{"formula": "TiMoTc2", "sg": "Fm-3m, cubic", "xc": "r²SCAN", "E_f [eV per atom]": -0.40}
{"formula": "CuSi2P3", "sg": "Cc, monoclinic", "xc": "r2SCAN+rVV10", "E_f [eV per atom]": -0.27}
{"formula": "Ca2IrB", "sg": "R3m, rhombohedral", "xc": "optB86b-vdW", "E_f [eV per atom]": -0.42}
{"formula": "La2Pd15Ag2", "sg": "R-3m, rhombohedral", "xc": "r²SCAN", "E_f [eV per atom]": -0.38}